DFT-PBEsol gives Hf2WTiO8 (Cmm2) (-1.2% uniaxial strain along [001]) a longest Hf–X distance (X = first-shell neighbor) of 2.095 Å and a mean transverse strain ε_trans of 0.408 %. DFT-PBE gives ordered Hf0.25Ti0.75O2 (Cmmm, No. 65) (ε_biax = +4.5% in the (010) plane) a longest Hf–X distance (X = first-shell neighbor) of 2.142 Å and an ε⊥ (normal to the (010) plane) of -1.381 %. DFT-PBE gives ordered Hf0.375Ti0.625N (Pmmm, No. 47) (+1.6% strain applied along the [100] axis) a longest Hf–X distance (X = first-shell neighbor) of 2.225 Å and a mean transverse strain ε_trans of -0.251 %. DFT (LDA) predicts that HfTa3Si4 (Pmma, No. 51) (external pressure of 3 GPa) has a longest Hf–X distance (X = first-shell neighbor) of 2.993 Å and a ΔV/V0 of -1.719 %. DFT-PBEsol predicts that HfTiN (Pmn21) (+1.2% biaxial strain in the (010) plane) has a longest Hf–X distance (X = first-shell neighbor) of 2.214 Å and an ε⊥ (normal to the (010) plane) of -1.386 %. DFT-r2SCAN predicts that SnHfSi2O8 (Imm2) (+1.6% biaxial strain in the (001) plane) has a longest Hf–X distance (X = first-shell neighbor) of 2.055 Å and an ε⊥ (normal to the (001) plane) of -0.807 %. DFT-PBE gives baddeleyite-type HfO2 (ε_biax = -0.75% in the (001) plane) a longest Hf–X distance (X = first-shell neighbor) of 2.265 Å and an ε⊥ (normal to the (001) plane) of 0.692 %. DFT-PBE predicts that HfNb7C2N6 (Pmm2, No. 25) (external pressure of 5 GPa) has a longest Hf–X distance (X = first-shell neighbor) of 2.245 Å and a ΔV/V0 of -1.631 %. DFT-r2SCAN predicts that Hf2Zr3VN6 (C2, No. 5) (-3% strain applied along the [010] axis) has a longest Hf–X distance (X = first-shell neighbor) of 2.255 Å and a mean transverse strain ε_trans of 0.852 %. DFT-PBE predicts that HfW2N3 (P2/m, No. 10) (external pressure of 10 GPa) has a longest Hf–X distance (X = first-shell neighbor) of 2.225 Å and a ΔV/V0 of -2.983 %. DFT-PBEsol gives HfTiO4 (P21) (-1.5% biaxial strain in the (001) plane) a longest Hf–X distance (X = first-shell neighbor) of 2.211 Å. DFT-PBE predicts that Sn3HfF10 (Pmmm, No. 47) (external pressure of 6 GPa) has a longest Hf–X distance (X = first-shell neighbor) of 2.173 Å and a ΔV/V0 of -6.567 %. PBE+D3(BJ) predicts that ordered HfS1.2Se0.8 (Cm, No. 8) (ε_biax = -3% in the (001) plane) has a longest Hf–X distance (X = first-shell neighbor) of 2.650 Å and an ε⊥ (normal to the (001) plane) of 1.073 %. DFT-r2SCAN gives HfMo2N3 (C2/m, No. 12) (-1.6% strain applied along the [010] axis) a longest Hf–X distance (X = first-shell neighbor) of 2.272 Å and a mean transverse strain ε_trans of 0.386 %. DFT-PBE gives Hf3Zr4Sn (Pmm2, No. 25) (+3% strain applied along the [001] axis) a longest Hf–X distance (X = first-shell neighbor) of 3.314 Å and a mean transverse strain ε_trans of -0.890 %. DFT-PBE predicts that ordered Hf0.5Ti0.5Si0.5Ge0.5 (Pmm2, No. 25) (external pressure of 8 GPa) has a longest Hf–X distance (X = first-shell neighbor) of 3.003 Å and a ΔV/V0 of -6.435 %. DFT-PBE gives HfSiO4 (Ima2, No. 46) a longest Hf–X distance (X = first-shell neighbor) of 1.953 Å. PBE+D3(BJ) predicts that Hf2ZrSnS8 (P2/m, No. 10) (ε_biax = +1.2% in the (001) plane) has a longest Hf–X distance (X = first-shell neighbor) of 2.563 Å and an ε⊥ (normal to the (001) plane) of -0.626 %. PBE+D3(BJ) gives HfMoS4 (Pm, No. 6) (ε_biax = -1% in the (001) plane) a longest Hf–X distance (X = first-shell neighbor) of 2.559 Å and an ε⊥ (normal to the (001) plane) of 0.523 %. DFT-PBE gives Ba3HfTi2O9 (Amm2, No. 38) (+1% strain applied along the [001] axis) a longest Hf–X distance (X = first-shell neighbor) of 2.188 Å and a mean transverse strain ε_trans of -0.118 %. DFT-PBEsol predicts that ordered Hf0.75Ti0.25B (Cmmm, No. 65) (external pressure of 12 GPa) has a longest Hf–X distance (X = first-shell neighbor) of 2.388 Å and a ΔV/V0 of -5.739 %. DFT-PBE gives HfTa2Nb2C5 (Imm2, No. 44) (ε_biax = +2% in the (001) plane) a longest Hf–X distance (X = first-shell neighbor) of 2.299 Å and an ε⊥ (normal to the (001) plane) of -1.105 %. DFT-r2SCAN predicts that Pb3HfNb2O9 (Cmmm) (-1.2% biaxial strain in the (001) plane) has a longest Hf–X distance (X = first-shell neighbor) of 2.055 Å and an ε⊥ (normal to the (001) plane) of 0.790 %. DFT-PBEsol gives ordered Hf0.5Zr0.5O2 (P21, No. 4) (ε_biax = -1.2% in the (001) plane) a longest Hf–X distance (X = first-shell neighbor) of 2.214 Å and an ε⊥ (normal to the (001) plane) of 0.860 %.